Computed values

MgC2O4 (space group P2_1/c) by r²SCAN => bulk modulus B 60 GPa
La4GeP2 (space group Cmcm) by r²SCAN, from the optical spectrum => Drude plasma frequency 2.02 eV
Li2Pd (space group P6/mmm) by r²SCAN+rVV10 => transport spin polarization (negative if minority spins dominate) 0.00 %, square root of the Fermi-surface average of v_F² 9.20 10⁵ m/s, smallest unscreened plasma frequency for any polarisation direction 4.67 eV, electron mean free path–resistivity product λρ_0 12.6 10⁻¹⁶ Ω m², resistivity times electron mean free path along the axis where the product is smallest 7.2 10⁻¹⁶ Ω m², ρλ along the worst axis 20.1 10⁻¹⁶ Ω m²
Ba3SrNb2O9 (space group P6_3/m) by Boltzmann equation in r²SCAN => average relative linewidth ⟨Γ/ω⟩ at 300 K from the r2SCAN phonon Boltzmann equation 9.67 %
Zr3CN2 (space group P-3m1) by r²SCAN => electrical resistivity due to phonon scattering at 300 K in the direction of highest conductivity (r²SCAN plus any spin-orbit coupling correction) 15.57 μΩ cm
Zn3BeS4 (space group P-43m) by r²SCAN with the gap of HSE06, with independent particles => largest principal refractive index at 1550 nm 2.29
Ho3Cu4Sn4 (space group Immm) by r²SCAN => theoretical density 9.13 g/cm³, E_hull (compound itself excluded from the hull) 10 meV atom⁻¹, N(E_F) 0.19 per eV per atom
CuCd2AlSe2S2 (space group Cm) by r²SCAN's bands fitted to HSE06's (with spin-orbit coupling) => HSE06+SOC band gap of the bands used 1.53 eV
Zr3GaN (space group Cmcm) by r²SCAN => electrical resistivity due to phonon scattering at 300 K in the direction of highest conductivity (r²SCAN plus any spin-orbit coupling correction) 17.45 μΩ cm
Sr2Pd4Sn3 (space group Cmce) by r²SCAN => mean atomic volume 22 Å³ per atom
PaCF (space group C2/m) by rev-vdW-DF2 (remark: the magnetic order is undecided) => total magnetic moment per atom 0.0 μ_B/atom
MgTe2O5 (space group Pbcn), (021) surface by r²SCAN => surface energy per unit area 0.5 J/m²
InVO4 (space group Cmcm) by r²SCAN => formation enthalpy -2.3 eV atom⁻¹
AgCd2AlTe4 (space group I-42m) by r²SCAN => mean atomic volume 33 Å³ per atom
MnSi2O6 (space group P4_2/mnm) by r²SCAN+U => shear elastic modulus 190 GPa, modulus of elasticity 467 GPa
Pr3Pt8Ga3 (space group C2/m) by r²SCAN => formation enthalpy -1.0 eV atom⁻¹